Calculated properties

InBr (Cmcm) / DFT-PBEsol / lowest zone-centre optic mode frequency (negative when imaginary) 23.09 cm^-1
Al2PAs (Cm) / GFN1-xTB (tight binding) / lowest zone-centre optic mode frequency (negative when imaginary) 57.68 cm^-1
Co3Ti2Si4 (P-3m1) / MACE-MPA-0 (machine-learned potential) / lowest zone-centre optic mode frequency (negative when imaginary) 98.33 cm^-1
HgZnSTe (P3m1), at 3 GPa / DFT-PBEsol / lowest zone-centre optic mode frequency (negative when imaginary) -26.67 cm^-1
rhombohedral In<sub>2</sub>SeS (R3m), strained +3.38% in shear between [1-100] and [0001] / DFT (LDA) / lowest zone-centre optic mode frequency (negative when imaginary) 41.38 cm^-1
cubic HfSc<sub>3</sub>N<sub>4</sub> (Pm-3m) / DFT-PBE / lowest zone-centre optic mode frequency (negative when imaginary) 192.6 cm^-1
tetragonal Ba<sub>2</sub>TiSnO<sub>6</sub> (P4/mmm) / DFT-PBEsol / lowest zone-centre optic mode frequency (negative when imaginary) -234.0 cm^-1 / orientationally averaged electronic relative permittivity ε<sub>r</sub>,∞ 5.488 / n<sub>avg</sub> (long-wavelength limit, mean over directions) 2.343 / extraordinary minus ordinary refractive index -0.031
CaCdCl4 (C2/m) / PET-OMat-S+D3(BJ) (machine-learned potential) / lowest zone-centre optic mode frequency (negative when imaginary) 50.96 cm^-1